{"formula": "KGaSe₂", "sg": "I4/mcm, #140", "case": "nonmagnetic calculation", "xc": "PBE", "formation enthalpy [eV/atom]": -0.94}
{"formula": "LuHfNbO₆", "sg": "Pc, #7", "xc": "HSE06", "computed smallest direct gap [eV]": 5.08, "volumetric mass density [g/cm³]": 8.40, "decomposition energy ΔEd (compound minus competing phases) [meV atom⁻¹]": 52}
{"formula": "tetragonal magnesium orthotitanate", "xc": "PBE0", "computed band-gap energy [eV]": 6.08}
{"formula": "Cu2Sb-type MnAlGe", "sg": "P4/nmm", "xc": "PBE", "modulus of rigidity (G) [GPa]": 64, "elastic modulus [GPa]": 164}
{"formula": "MnHfO3", "sg": "R3c", "xc": "HSE06", "computed smallest direct gap [eV]": 4.63}
{"formula": "Li2ICl", "sg": "P-4m2", "xc": "PBEsol, harmonic", "PBEsol frequency of the lowest zone-center optical mode (imaginary given as negative) [cm-1]": 79, "GGA-PBEsol frequency of the top Gamma-point phonon excluding the LO shift [cm-1]": 335, "lowest cell-doubling zone-boundary phonon frequency from PBEsol (imaginary frequencies given as negative) [cm-1]": 19, "largest imaginary phonon frequency from PBEsol (shown as negative, 0 if none) [cm-1]": 0, "maximum phonon frequency (PBEsol) [cm-1]": 377, "average phonon frequency (PBEsol) [cm-1]": 192}
{"formula": "Zn₃HfTaN₅", "sg": "P2₁, #4", "xc": "HSE06", "computed band-gap energy [eV]": 3.64}
{"formula": "Rh₃Te₈", "sg": "R3̄, #148", "xc": "r²SCAN+rVV10", "dissimilarity of the filled rhodium d states to those of copper [eV]": 0.35}